DFT results

Crystal & System & Theory & Remark & Dissolution energy at the most favourable site (referenced to the free gas, negative for binding, 5-cell median) [eV] \\
\hline
vitreous Y$_{2}$Si$_{2}$O$_{7}$ & one Kr atom & r²SCAN on r²SCAN+rVV10 geometries & not checked against measurements; a learned potential made the glass & 1.21 \\
SiBCN (amorphous, 8 at% H, model formula Si$_{28}$B$_{24}$N$_{54}$C$_{8}$H$_{10}$) & one NO molecule & rev-vdW-DF2 on r²SCAN+rVV10 geometries & not checked against measurements; the glass is a bond-switching model; the search can miss sites where the gas takes an electron or reacts; for the intact gas, which may also react with the glass; in some cells counted from a lower form of the glass, or a structure isn't fully relaxed, or another electronic state may be lower & -0.44 \\